Computed values

* Pb3STeSe [C2]: r2SCAN energy of mixing from Pb3SSe2 and Pb3STe2 in the C2/m structure 10.99 meV/atom